{"compound": "a random bcc Mo0.667Re0.333 alloy", "method": "DFT-r2SCAN", "mean Bader charge on molybdenum atoms [e]": 0.26, "mean Bader charge on rhenium atoms [e]": -0.52}
{"compound": "random bcc W0.5Mo0.5 alloy", "method": "DFT-r2SCAN", "mean Bader charge on molybdenum atoms [e]": 0.09, "mean Bader charge on tungsten atoms [e]": -0.09}
{"compound": "Mo-doped monoclinic ZrO2 (P21/c) with 12.5% of cation sites doped and charge-compensating cation vacancies on 6.25% of cation sites", "system": "fully relaxed Zr26Mo4O64 supercell, one special quasi-random structure", "method": "r²SCAN+rVV10", "mean qB(Mo) [e]": 2.82, "mean qB(Zr) [e]": 2.68, "mean qB(O) [e]": -1.27}
{"compound": "polar orthorhombic (Pca21) HfO2 with Mo on 12.5% of the cation sites and compensating vacancies on 6.25% of the cation sites", "system": "stress-free, one quasi-random Hf26Mo4O64 cell", "method": "r²SCAN+rVV10", "mean qB(Mo) [e]": 2.83, "mean qB(Hf) [e]": 2.73, "mean qB(O) [e]": -1.28}